DFT results

Compound & Symmetry & Method & Remark & Excess enthalpy over a mechanical mixture of R3m LaCsSeTe and R3m LaCsSTe [meV/atom] \\
\hline
ordered LaCsSe0.5S0.5Te & Pm & MN15 & doubtful: it includes the strain energy of another functional's geometry & 1.539 \\